L12 Ga₃Lu, +4.5% uniaxial strain along [111]
functional: PET-OMat-S (machine-learned potential)
total energy per atom referenced to zero strain: 9.285 meV atom⁻¹
uniaxial stress (+ tensile, − compressive): 3.415 GPa

ZnHgS₂ (Cm, No. 8), -0.8% biaxial strain in the (001) plane
functional: Stillinger-Weber (force field)
total energy per atom referenced to zero strain: 0.905 meV atom⁻¹
direction-averaged in-plane stress σip (positive for tension): -0.816 GPa

Hf₂Cu₂RbCsN₄ (I-42m, No. 121), +1% biaxial strain in the (001) plane
functional: PET-OMAD-S (machine-learned potential)
total energy per atom referenced to zero strain: 2.531 meV atom⁻¹
direction-averaged in-plane stress σip (positive for tension): 2.191 GPa

HfSiO₄ (F-43m, No. 216), -1% biaxial strain in the (111) plane
functional: DFT-PBE
total energy per atom referenced to zero strain: 1.946 meV atom⁻¹
direction-averaged in-plane stress σip (positive for tension): -1.266 GPa

SnZrBa₂O₆ (Fm-3m, No. 225), -1.5% uniaxial strain along [111]
functional: rigid-ion Morse (force field)
total energy per atom referenced to zero strain: 2.341 meV atom⁻¹
uniaxial stress (+ tensile, − compressive): -3.469 GPa

Zn₂Cd₂S₃Se (P3m1, No. 156), +3% biaxial strain in the (0001) plane
functional: DFT-PBEsol
total energy per atom referenced to zero strain: 11.94 meV atom⁻¹
direction-averaged in-plane stress σip (positive for tension): 2.880 GPa

Ga₂In₄As₃Sb₃ (C2, No. 5), -1.2% uniaxial strain along [001]
functional: DFT-r2SCAN
total energy per atom referenced to zero strain: 0.748 meV atom⁻¹
uniaxial stress (+ tensile, − compressive): -0.622 GPa

WMoSi4 (P2), +2% biaxial strain in the (001) plane, other dimensions held
functional: DFT-PBEsol
total energy per atom referenced to zero strain: 17.95 meV atom⁻¹
direction-averaged in-plane stress σip (positive for tension): 10.44 GPa

ScAl₃N₄ (P-43m, No. 215), +1.6% uniaxial strain along [110], other dimensions held
functional: PET-MAD-S 1.6+D3(BJ) (machine-learned potential)
total energy per atom referenced to zero strain: 2.908 meV atom⁻¹
uniaxial stress (+ tensile, − compressive): 5.147 GPa

TiSiO4 (Cmmm), +1% biaxial strain in the (001) plane
functional: DFT-r2SCAN
total energy per atom referenced to zero strain: 2.321 meV atom⁻¹
direction-averaged in-plane stress σip (positive for tension): 4.528 GPa

ZnNi₄Mn₂Ge (C2/m, No. 12), -1.2% uniaxial strain along [001]
functional: MACE-MPA-0 (machine-learned potential)
total energy per atom referenced to zero strain: 0.467 meV atom⁻¹
uniaxial stress (+ tensile, − compressive): -1.018 GPa

Bi₃Te₂Se (P3m1, No. 156), -2.4% biaxial strain in the (0001) plane
functional: GFN1-xTB (tight binding)
total energy per atom referenced to zero strain: 5.944 meV atom⁻¹
direction-averaged in-plane stress σip (positive for tension): -1.339 GPa

Mo₂Nb₂SSe₇ (P3m1, No. 156), +1% biaxial strain in the (0001) plane, other dimensions held
functional: PBE+D3(BJ)
total energy per atom referenced to zero strain: 2.403 meV atom⁻¹
direction-averaged in-plane stress σip (positive for tension): 2.062 GPa

SnSi₃C₄ (Amm2, No. 38), +3% uniaxial strain along [001]
functional: DFT-PBE
total energy per atom referenced to zero strain: 8.456 meV atom⁻¹
uniaxial stress (+ tensile, − compressive): 7.894 GPa

rhombohedral TiBaO₃, -1% uniaxial strain along [0001]
functional: MACE-MPA-0 (machine-learned potential)
total energy per atom referenced to zero strain: 0.902 meV atom⁻¹
uniaxial stress (+ tensile, − compressive): -2.183 GPa

ZnLa₄As₄O (P-43m, No. 215), -1.5% biaxial strain in the (001) plane
functional: SevenNet-l3i5+D3(BJ) (machine-learned potential)
total energy per atom referenced to zero strain: 4.189 meV atom⁻¹
direction-averaged in-plane stress σip (positive for tension): -1.863 GPa

Pb2ZrHfO6 (Pmm2), -1.6% uniaxial strain along [001]
functional: CHGNet 0.3.0 (machine-learned potential)
total energy per atom referenced to zero strain: 1.395 meV atom⁻¹
uniaxial stress (+ tensile, − compressive): -1.899 GPa

Mo₂Ti₅C₃N₄ (Imm2, No. 44), +3% biaxial strain in the (100) plane
functional: PET-OMAD-S (machine-learned potential)
total energy per atom referenced to zero strain: 27.84 meV atom⁻¹
direction-averaged in-plane stress σip (positive for tension): 14.77 GPa

HfCdZnGeO₆ (R3, No. 146), +2.25% biaxial strain in the (0001) plane, other dimensions held
functional: DFT-PBE
total energy per atom referenced to zero strain: 15.81 meV atom⁻¹
direction-averaged in-plane stress σip (positive for tension): 9.587 GPa

AlInCu₂O₄ (C2/m, No. 12), -1% biaxial strain in the (001) plane
functional: DFT-PBEsol
total energy per atom referenced to zero strain: 2.198 meV atom⁻¹
direction-averaged in-plane stress σip (positive for tension): -3.027 GPa

Mo₂S₃Se (P3m1, No. 156), +1.5% biaxial strain in the (0001) plane
functional: PET-OMAD-S+D3(BJ) (machine-learned potential)
total energy per atom referenced to zero strain: 6.318 meV atom⁻¹
direction-averaged in-plane stress σip (positive for tension): 3.974 GPa

CuGaAsCl (I212121), -2.4% biaxial strain in the (100) plane, other dimensions held
functional: DFT-PBE
total energy per atom referenced to zero strain: 7.249 meV atom⁻¹
direction-averaged in-plane stress σip (positive for tension): -2.115 GPa

wurtzite CdSe, +3% uniaxial strain along [0001]
functional: DFT-PBEsol
total energy per atom referenced to zero strain: 4.597 meV atom⁻¹
uniaxial stress (+ tensile, − compressive): 1.874 GPa

Na₆Cl₅Br (Cmmm, No. 65), -1.5% biaxial strain in the (010) plane, other dimensions held
functional: SevenNet-l3i5 (machine-learned potential)
total energy per atom referenced to zero strain: 2.015 meV atom⁻¹
direction-averaged in-plane stress σip (positive for tension): -0.949 GPa

W₂InCuO₈ (C2/c, No. 15), -0.5% biaxial strain in the (001) plane
functional: AM05
total energy per atom referenced to zero strain: 0.323 meV atom⁻¹
direction-averaged in-plane stress σip (positive for tension): -0.987 GPa

SnZrS₄, two-dimensional structure, +1% biaxial strain in its plane
functional: DFT (LDA)
total energy per atom referenced to zero strain: 2.062 meV atom⁻¹
average in-plane stress (tensile positive): 0.853 N/m

HfTi₃CN₃ (Amm2, No. 38), +2.25% biaxial strain in the (100) plane
functional: GFN1-xTB (tight binding)
total energy per atom referenced to zero strain: 12.23 meV atom⁻¹
direction-averaged in-plane stress σip (positive for tension): 8.451 GPa

Nb₅N₆ (P6₃/mcm, No. 193), +2% biaxial strain in the (11-20) plane, other dimensions held
functional: DFT-r2SCAN
remark: doubtful
total energy per atom referenced to zero strain: 17.78 meV atom⁻¹

InGa₂N₃ (R3, No. 146), +1.6% uniaxial strain along [0001]
functional: GFN1-xTB (tight binding)
total energy per atom referenced to zero strain: 1.660 meV atom⁻¹
uniaxial stress (+ tensile, − compressive): 2.333 GPa

FeRuBi₂O₆ (R3, No. 146), +1.6% uniaxial strain along [0001]
functional: CHGNet 0.3.0 (machine-learned potential)
total energy per atom referenced to zero strain: 0.498 meV atom⁻¹
uniaxial stress (+ tensile, − compressive): 0.792 GPa

MoWS₄, two-dimensional structure, +3% biaxial strain in its plane
functional: DFT-PBEsol
total energy per atom referenced to zero strain: 26.46 meV atom⁻¹
average in-plane stress (tensile positive): 4.794 N/m

NiO₂ (Fd-3m, No. 227), -3% biaxial strain in the (001) plane, other dimensions held
functional: MACE-MPA-0 (machine-learned potential)
total energy per atom referenced to zero strain: 20.82 meV atom⁻¹
direction-averaged in-plane stress σip (positive for tension): -10.90 GPa